DFT results

Within DFT (r2SCAN), the (100) surface of TaSi2C3 [I-4m2] (7.9 Å film) is found to have a surface energy γ of 1.95 J/m².
Within WC, V4HfTiO10 [No. 38] is found to have a maximum local spin moment of 1.818 μ_B.